How well do first-principles methods describe RbHSO4 (P21/c)?

Static dielectric constant
- calculated, r2SCAN: 5.48
- measured: 8 (298 K, epsilon22 component, at 100 kHz)
- measured: 7 (298 K, epsilon11 component, at 100 kHz)
- measured: 10 (298 K, epsilon33 component, at 100 kHz)

Density
- calculated, PBEsol: 2.958 g/cm³
- calculated, r2SCAN: 2.95 g/cm³
- measured: 2.9 g/cm³
- measured: 2.892 g/cm³ (289 K)
- measured: 2.89 g/cm³ (298 K)

Formation energy
- calculated, MACE-MPA-0 (machine-learned potential): -1.73 eV/atom
- calculated, PBEsol: -1.672 eV/atom
- calculated, r2SCAN: -1.664 eV/atom
- measured: -1145 kJ/mol, or -1.695 eV/atom (formation enthalpy, 298 K)
- measured: -1159 kJ/mol, or -1.716 eV/atom (formation enthalpy, single crystal, 298 K)
- measured: -277.37 kcal/mol, or -1.7183 eV/atom (formation enthalpy)
- measured: -1145.2 kJ/mol, or -1.6956 eV/atom (formation enthalpy, 298 K)